Calculated properties

Crystal & Space group & Case & Method & Result \\
\hline
SrAg₄PbO₄ & C2 & - & r²SCAN+rVV10 & calculated minimum direct energy gap 2.246 eV \\
Ni₂HfSnO₆ & R3 & - & LDA+U & net magnetic moment μ 0.40 Bohr magnetons per atom \\
Ba₅Si₃ & I4/mcm & - & DFT-PBE & calculated energy gap 0.00 eV \\
SnPt₂S₆ & P-31m & +1% biaxial strain in the (0001) plane & rev-vdW-DF2 & mh* (harmonic average over directions) 0.634 m_0; strain energy 2.318 meV per atom; mean in-plane stress (negative in compression) 1.749 GPa \\
TaNbN₂ & P-6 & -0.8% biaxial strain in the (0001) plane & DFT-PBE & volume 11.4 Å³ per atom \\
HfSSe & P-3m1 & P-3m1 order with 25% unlike pairs & PBE+D3(BJ) & volume 22.9 Å³ per atom \\
ScSb₃Se₄Te₂ & R3m & -2% uniaxial strain along [0001] & PBE+D3(BJ) & length of lattice vector a 4.067 angstrom; length of lattice vector c 56.19 angstrom; calculated density 6.073 g/cm3; average distance from each atom to its closest neighbor 2.849 angstrom; shortest center-to-vertex distance in the Sc coordination polyhedron 2.674 angstrom; maximum first-shell bond length around scandium 2.829 angstrom \\
WAlN₂ & P3m1 & +2.4% biaxial strain in the (0001) plane & TPSS & calculated energy gap 0.00 eV \\